Simulation summary

cubic Ca₆InO₈ [Fm-3m], neutral vacancy on the O sublattice (VO) (5-fold site), 30-atom cell, chemical potentials of the pure elements by DFT-LDA (remark: doubtful: it includes the strain energy of another functional's geometry) => defect formation energy 1.04 eV
tetragonal AuGaSe₂ [P4₂/m], (101) surface, 8.8 Å thick film by r²SCAN => theoretical Eg (direct) 2.291 eV
ilmenite-type ZnTiO₃, Sb on the Zn site (SbZn), on 1 of 8 sublattice sites by GGA-PBEsol => total spin moment per cell 0.981 Bohr magnetons, largest local spin magnetic moment μ_spin 0.119 Bohr magnetons
orthorhombic InGaAl₆P₄As₄ [Imm2] by r²SCAN => cell volume per atom 22.2 Å3/atom
orthorhombic Ti₃Nb₂VN₆ [Pmm2], Sb on the Nb site (Sb_Nb) (site 1 of 2), on 1 of 8 sublattice sites by PET-OMat-S (machine-learned potential) => energy of substitution 5.40 eV
monoclinic Pb₃Sn₂Se₂Te₃ [C2/m], (100) surface, 19.1 Å thick film by HSE12 => CBM depth below vacuum 3.92 eV
tetragonal InAl₄P₅ [I-4], (100) surface, 17.5 Å thick film by r²SCAN => theoretical Eg (direct) 1.097 eV
KLaS2 [R-3m], (11-20) surface, 6.4 Å film by PET-MAD-S 1.6 (machine-learned potential) => surface energy 0.83 J/m^2
orthorhombic ZrTa₃C₄ [Pmmm], Sc on the Zr site (ScZr), on 1 of 4 sublattice sites by mBEEF (remark: doubtful: it includes the strain energy of another functional's geometry) => energy of substitution -0.09 eV
monoclinic CaAg₆Al₆ [C2/m], In on the Ag site (InAg) (site 3 of 3), on 1 of 12 sublattice sites by SevenNet-l3i5 (machine-learned potential) => energy of substitution 0.62 eV
TiRu2Pt2Al3 [P4mm], Au substituting for Ru (next to 4 Al, 1 Pt, 5 Ru and 4 Ti), 1 in 8 by r2SCAN-L => electronic density of states near the Fermi level (within about 0.4 eV) 0.414 states/eV per atom
orthorhombic InMnF₃ [Ama2] by r2SCAN+rVV10 (remark: not the ground state; doubtful: it relaxed to a cell whose proportions differ from the given one's by over 8%) => formation energy per atom -2.37 eV per atom